According to r²SCAN, inverse Heusler Fe2CoSi (F-43m, no. 216) has a volume of 11 Å³/atom.
According to r²SCAN, HfZr2N4 (Cmcm, no. 63) has a volume of 12 Å³/atom.
At the GGA-PBEsol level, Ac2RuRhGe2 (P-4m2, no. 115) shows a volume of 23 Å³/atom.
According to GGA-PBEsol, Li2Zr3N4 (P3m1, no. 156) has a volume of 11 Å³/atom.
According to r²SCAN, SrBiCuS3 (Pnma, no. 62) has a volume of 23 Å³/atom.
At the r²SCAN level, ThBPO3N2 (P21/c) shows a volume of 11 Å³/atom.
At the r²SCAN level, Li2LaCoH8 (P-3m1) shows a volume of 9 Å³/atom.
At the r²SCAN level, AcInO3 (Imma, no. 74) shows a volume of 15 Å³/atom.
At the r²SCAN level, Ho2AlGe2 (Immm, no. 71) shows a volume of 21 Å³/atom.
According to r²SCAN, Zr2Si2AsTe (P4/nmm, no. 129) has a volume of 20 Å³/atom.
At the r²SCAN level, Os2MnSi (Fm-3m, no. 225) shows a volume of 13 Å³/atom.
According to HSE, K2PtS (Cmcm, no. 63) has a volume of 26 Å³/atom.